First-principles data

## InAlPSb (11-20) surface (P3m1), 8.5 Å film
PBE+D3 results
remark: doubtful: it includes the strain energy of another functional's geometry
surface formation energy: 0.41 J m⁻²

## TiVGe4 (F222)
PBEsol results
electronic density of states near the Fermi level (within about 0.2 eV): 0.453 states/eV per atom

## MnNiTi2O6 (R3)
PBE results
cell length a: 5.097 Å
c-axis lattice parameter: 14.03 Å

## BiTaN2S (P-6m2)
PET-MAD-S 1.6 (machine-learned potential) results
G_VRH: 25.24 GPa
E_VRH: 71.81 GPa
C11: 202.7 GPa
C12: 167.2 GPa
C13: 116.4 GPa
C33: 199.0 GPa